Calculated properties

first transition state in the aqueous cleavage of the Si-O bond of SiF3-OSiH3 (a cluster model of SiO2) by NH2OH (by its O), 3 further explicit waters, etchant at 1 mol/L, associative path; at this point: Si-O forms | B3LYP-D4/C-PCM | Si–O_LG distance (LG: leaving group) 1.603 angstrom | magnitude of the imaginary frequency ν‡ 128 1/cm | Si-O distance (forming bond) 2.226 angstrom | angle between the incoming and leaving groups at the reaction center 84 deg
the third intermediate in the aqueous cleavage of the Si-O bond of SiF3-OSiH3 (a cluster model of SiO2) by NH2OH (by its O), 3 further explicit waters, etchant at 1 mol/L, associative path; at this point: adduct | B3LYP-D4/C-PCM | Si–O_LG distance (LG: leaving group) 1.719 angstrom
second transition state in the aqueous cleavage of the Si-O bond of Si(OSiH3)2(SiH3)-OSiH3 (a cluster model of silicon's native oxide) by H3PO4, 3 further explicit waters, etchant at 1 mol/L, associative path; at this point: Si-O breaks and H transfer | B3LYP-D4/C-PCM | Si–O_LG distance (LG: leaving group) 1.863 angstrom | magnitude of the imaginary frequency ν‡ 514 1/cm
third transition state in the aqueous cleavage of the Si-O bond of SiF3-OAl(OH)2(H2O) (a cluster model of a silicate of Al) by H3PO4, 3 further explicit waters, etchant at 1 mol/L, associative path; at this point: Si-O forms | B3LYP-D4/C-PCM | Si–O_LG distance (LG: leaving group) 1.783 angstrom | magnitude of the imaginary frequency ν‡ 30 1/cm | Si-O distance (forming bond) 3.290 angstrom | angle between the incoming and leaving groups at the reaction center 71 deg
second intermediate in the aqueous cleavage of the Si-O bond of SiF3-OTi(OH)3 (a cluster model of a silicate of Ti) by F⁻, 3 further explicit waters, etchant at 1 mol/L, associative path; at this point: adduct | B3LYP-D4/C-PCM | Si–O_LG distance (LG: leaving group) 1.769 angstrom
second transition state in the aqueous cleavage of the Si-O bond of Si((CH2)3NH2)(OH)2-OSiH3 (a cluster model of a low-k film or a silane's monolayer) by water (helped by H3PO4), 3 further explicit waters, etchant at 1 mol/L, associative path; at this point: Si-O breaks and H transfer | B3LYP-D4/C-PCM | Si–O_LG distance (LG: leaving group) 1.975 angstrom | magnitude of the imaginary frequency ν‡ 602 1/cm
first transition state in the aqueous cleavage of the Si-O bond of Si(OH)3-OB(OH)3⁻ (a cluster model of borosilicate glass) by H3PO4 with H3O⁺, 3 further explicit waters, etchant at 1 mol/L, its parts already together, associative path; at this point: Si-O forms | B3LYP-D4/C-PCM | Si–O_LG distance (LG: leaving group) 1.653 angstrom | magnitude of the imaginary frequency ν‡ 112 1/cm | Si-O distance (forming bond) 2.147 angstrom | angle between the incoming and leaving groups at the reaction center 85 deg
TS2 for Si–O cleavage in Si(OSiH₃)(OH)₂-OSiH₃ (SiO₂ cluster model) by F⁻ in water, no further explicit waters, etchant at 1 mol/L, associative path; at this point: Si-O breaks | B3LYP-D4/C-PCM | Si–O_LG distance (LG: leaving group) 2.449 angstrom | magnitude of the imaginary frequency ν‡ 112 1/cm
fourth transition state for breaking the Si-O bond of Si(OSiH₃)F₂-OSiH₃ by OH⁻ in water, with Si(OSiH₃)F₂-OSiH₃ as a cluster model of SiO₂, 6 further explicit waters, etchant at 1 mol/L, associative path; at this point: H transfer | B3LYP-D4/C-PCM | Si–O_LG distance (LG: leaving group) 1.767 angstrom | magnitude of the imaginary frequency ν‡ 379 1/cm
the first transition state in the aqueous cleavage of the Si-O bond of Si(CH3)2(OH)-OH (a cluster model of a low-k organosilicate) by OH⁻, 3 further explicit waters, etchant at 1 mol/L, associative path; at this point: Si-O forms | B3LYP-D4/C-PCM | Si–O_LG distance (LG: leaving group) 1.683 angstrom | magnitude of the imaginary frequency ν‡ 141 1/cm | Si-O distance (forming bond) 2.402 angstrom | angle between the incoming and leaving groups at the reaction center 79 deg
the intermediate in the aqueous cleavage of the Si-O bond of Si(OH)3-OTi(OH)3 (a cluster model of a silicate of Ti) by acid hydrolysis with H3O⁺, 3 further explicit waters, etchant at 1 mol/L, associative path; at this point: adduct | B3LYP-D4/C-PCM | Si–O_LG distance (LG: leaving group) 1.835 angstrom
the second transition state in the aqueous cleavage of the Si-O bond of Si(OH)-O at a corner of the cube Si8O12, whose other corners bear H (a cluster model of SiO2) by HF with H3O⁺, 3 further explicit waters, etchant at 1 mol/L, its parts already together, associative path; at this point: Si-O breaks and H transfer | B3LYP-D4/C-PCM | Si–O_LG distance (LG: leaving group) 1.889 angstrom | magnitude of the imaginary frequency ν‡ 596 1/cm
third intermediate in the aqueous cleavage of the Si-O bond of SiF3-OSi(NH2)3 (a cluster model of silicon oxynitride) by H3PO4, 3 further explicit waters, etchant at 1 mol/L, associative path; at this point: adduct | B3LYP-D4/C-PCM | Si–O_LG distance (LG: leaving group) 1.775 angstrom
second transition state in the aqueous cleavage of the Si-O bond of Si(CH3)2(OH)-OSiH3 (a cluster model of a low-k organosilicate) by OH⁻ with N(CH3)4⁺, 3 further explicit waters, etchant at 1 mol/L, its parts already together, associative path; at this point: Si-O breaks | B3LYP-D4/C-PCM | Si–O_LG distance (LG: leaving group) 2.285 angstrom | magnitude of the imaginary frequency ν‡ 147 1/cm